DFT-r2SCAN predicts that YTeO4F (space group C2/m) has an E(VB) − E(VB−1) of 0.00 eV. r2SCAN+rVV10 gives K2AgPSe4 (space group Fddd) an E(VB) − E(VB−1) of 0.08 eV. DFT-r2SCAN predicts that Zn(HSO4)2 (space group P21/c) has an E(VB) − E(VB−1) of 0.09 eV. r2SCAN+rVV10 predicts that CaMg2Bi2 (space group P-3m1) has an E(VB) − E(VB−1) of 0.04 eV. DFT-r2SCAN predicts that K3Al2H9 (space group P63/mmc) has an E(VB) − E(VB−1) of 0.07 eV. r2SCAN+rVV10 predicts that Rb2GaAs2 (space group P21/c) has an E(VB) − E(VB−1) of 0.00 eV. r2SCAN+rVV10 predicts that Sr2GaSiP (space group P21/m) has an E(VB) − E(VB−1) of 0.47 eV. r2SCAN+rVV10 gives C18H20O (space group P-1) an E(VB) − E(VB−1) of 0.13 eV. DFT-r2SCAN predicts that Na2Hg3S4 (space group Pbca) has an E(VB) − E(VB−1) of 0.00 eV. r2SCAN+rVV10 predicts that C4H8N2O4 (space group Pbca) has an E(VB) − E(VB−1) of 0.00 eV. DFT-r2SCAN gives Ca2Pd(PO4)2 (space group C2/m) an E(VB) − E(VB−1) of 0.12 eV. DFT-r2SCAN predicts that K2NiRh2Se6 (space group C2/m) has an E(VB) − E(VB−1) of 0.00 eV.